Q: What does PBEsol+D3(BJ) give for MgZnO2 in P4/mmm (+1% uniaxial strain along [110])?
A: The strain energy per atom is 0.873 meV atom⁻¹ and the uniaxial stress (tension positive) is 2.917 GPa.

Q: What does DFT-HSE06 give for ScHfZr3 in #8 (remark: without LO-TO splitting)?
A: The highest phonon wavenumber at q = 0 (without LO–TO splitting) is 196 cm⁻¹.

Task: estimate the vdW-DF3-opt1 result for Ba3HfSn2O9 in #164.
Answer: V/N 14 A^3/atom

Task: estimate the DFT-PBEsol result for RbHg4P2Bi in R-3m (remark: without LO-TO splitting).
Answer: highest phonon wavenumber at q = 0 (without LO–TO splitting) 223 cm⁻¹